We ran HSE06 ΔSCF on r²SCAN geometries on an O atom (of a hydroxyl; neighbours Zn at 1.96 Å (which has 4 O), In at 2.21 Å (6 O), In at 2.39 Å (6 O); H at 1.009 Å; 1.01 Å from the defect) at interstitial H (charge +1; as a hydroxyl; nearest metals Zn at 2.4 Å, In at 2.6 Å, In at 2.7 Å, In at 2.8 Å and Zn at 2.8 Å) in In-Zn-O in the amorphous phase (In:Zn at. ratio 5:1) (remark: a learned potential made the glass; without the cell's charged background, about 0.2 eV higher per unit of positive charge) and found that its O 1s core-level binding energy shift relative to the O average in the defect-free film is 1.28 eV.
We ran r²SCAN+rVV10 on one He atom in glassy La2Si2O7 (at one cell's lowest site, centred 2.55 Å from the nearest atom of the undisturbed glass, closest contact He to O 2.59 Å) (remark: not checked against measurements; a learned potential made the glass) and found that its incorporation energy E_inc (free-gas reference, negative means bound) is 0.05 eV and its ZPE correction to E_sol is 0.04 eV.